DFT results

Ni₃Te₂ [P2₁/m], (010) slab, 7.5 Å thin film | DFT-PBEsol | mean nearest-neighbor separation 2.426 Å | film thickness (nucleus to nucleus) 6.070 Å | closest atom–atom distance 2.393 Å
BAlAsSb [R3m], (112̄0) slab, 7.8 Å thin film | DFT-PBEsol | ionisation energy 5.02 eV